compound	system	method	remark	result
OH-terminated α-cristobalite SiO$_{2}$(101) with 4.9 OH nm⁻² as single silanols	reaction O-H* + AlH3(NEtMe2) → O-AlH2(NEtMe2)* + H2 (first ligand exchange), 1.63 nm² supercell	r2SCAN+rVV10	not checked against measurements	energy of adsorption of the unreacted species (exothermic taken as negative) -0.89 eV; E(separated products) − E(separated reactants) -2.20 eV; energy change on going from infinitely separated reactants to surface-bound products, before any desorb -2.29 eV; energy cost of releasing the product molecule from the surface into the gas phase 0.08 eV
adsorbate-free Ge(100) reconstructed p(2×2) with buckled dimers	reaction BCl3 → BCl2* + Cl* (dissociative adsorption), 1.28 nm² surface cell	HSE06-D3(BJ)//r2SCAN+rVV10	not checked against measurements	precursor-state adsorption energy before reaction (negative = bound) -1.08 eV; reaction energy relative to the separated reactants -1.39 eV; E$_{rxn}$ at the most stable site found (product vs. separated reactants) -1.57 eV
unpassivated Si(100) with a p(2×2) buckled-dimer reconstruction	reaction SiH2(NHtBu)2 → SiH2(NHtBu)* + NHtBu* (dissociative adsorption), 1.18 nm² supercell	HSE06-D3(BJ)//r2SCAN+rVV10	not checked against measurements	energy of adsorption of the unreacted species (exothermic taken as negative) -2.20 eV; reaction energy relative to the separated reactants -2.77 eV; reaction energy from infinitely separated reactants to the product, best site found -3.29 eV